Calculated properties

crystal; case; theory; remark; result
sphalerite-type ZnS(110) with a 2:1 mix of molecular and dissociated (SH + H) H2S, totaling one molecule per surface Zn; "band of the S-H stretch of weakly hydrogen-bonded SH2 bonded to Zn (the 3rd highest in wavenumber of 3 such; 2 modes per cell) at the reacting site before the step S-H* + SiMe3(NMe2) → S-SiMe3* + HNMe2, cell area 1.2 nm²"; r2SCAN+rVV10; -; "intensity-weighted ⟨ν̃_harm⟩ 2310 cm^-1; harmonic wavenumber with deuterium substituted for hydrogen 1661 cm^-1"
bare rutile SnO2(110); ordered monolayer of the thiol C7H8S (R-SH → RS* + H*, R = benzyl, H* on a surface anion), 3.11 molecules per nm², 2 per cell; BEEF-vdW on rev-vdW-DF2 geometries; "not checked against measurements; sensitive to the slab's thickness"; energy of reaction per attached molecule starting from the unfunctionalised substrate and the gas (negative if downhill) -1.71 eV
beta-Si3N4; defect pair of silicon-site magnesium and silicon on the nitrogen site (Mg_Si–Si_N), charge -2, spin 1/2, on the N site with 3 Si at a mean 1.74 Å, about Cs symmetry, nucleus: Si with 3 N at 1.76 to 1.78 Å and 1 Si at 2.21 Å, 2.21 Å from the atom with the most spin, mean of 2 alike; DD-PBE0 on HSE06 geometries; -; site spin magnetisation (Voronoi-cell integration) 0.035 electrons
monoclinic HfO2; defect pair of hafnium-site yttrium and hafnium-site zirconium (Y_Hf–Zr_Hf), charge +1, spin 1, about C1 symmetry, nucleus: Zr with 7 O at 2.00 to 2.27 Å, part of the defect, 3.65 Å from the atom with the most spin; PBEsol on HSE06 geometries; the isotropic part lacks core polarization; ⁹¹Zr anisotropic hyperfine coupling constant b (A∥ = a + 2b) -0.05 MHz